## LuY7Pd40Sn8 (I4/mmm), non-spin-polarized
r²SCAN results
formation energy: -0.72 eV/atom

## V3Ni4As4 (Pm)
r²SCAN results
density: 7.42 g/cm³
energy above competing phases: -5 meV/atom
cohesive energy: 4.49 eV/atom
states at Fermi level: 0.45 per eV per atom

## CeIrZn2(113) slab (Cmcm)
r²SCAN results
work function: 3.83 eV

## SiNCl (Pca2_1)
r²SCAN results
density: 2.38 g/cm³
energy above competing phases: -18 meV/atom
cohesive energy: 4.94 eV/atom

## CsSn4O8 (I4/m)
r²SCAN results
bulk modulus: 119 GPa

## ordered Mg0.5Hg0.5Te(11-20) slab (R3m)
r2SCAN+rVV10 results
remark: on (11−20), with the saddle 0.01 eV below the gas
barrier to splitting gaseous H2O in the try's functional: 0.00 eV

## La2BiN(001) slab (P4/nmm)
RPBE results
adsorption energy of H by RPBE: 0.68 eV

## Y3ReB7 (Cmcm)
r²SCAN results
net magnetic moment: 0.00 μB/atom

## hexacelsian (BaAl2Si2O8) (P-3)
r²SCAN results
bulk modulus: 89 GPa

## Zn16AsO15 (Cm)
B3LYP results
density: 5.51 g/cm³
energy above competing phases: 82 meV/atom

## Bi23AuTe24Se24(100) slab (Cm)
r2SCAN+rVV10 results
surface energy: 0.37 J/m2

## MgHgZn2Se4 (I-42m), F interstitial (F_i)
r2SCAN+rVV10, against HSE06's band edges results
defect's donor level, below the conduction-band bottom: 1.42 eV
defect's acceptor level, above the valence-band top: 0.55 eV
defect's deepest level, from the nearer band edge: 0.55 eV